{"compound": "4H-SiC", "space_group": "P63mc", "system": "Pt on Si's site, 4H polytype, charge +1, spin 1/2, on the hexagonal site of Si, about Cs symmetry, nucleus: Si with 4 C at 1.87 to 1.90 Å, 3.14 Å from the atom with the most spin", "method": "r2SCAN on HSE06 geometries", "remark": "the isotropic part lacks core polarization", "A_iso(²⁹Si) [MHz]": -22.3, "b(²⁹Si) (A∥ = a + 2b) [MHz]": -1.59}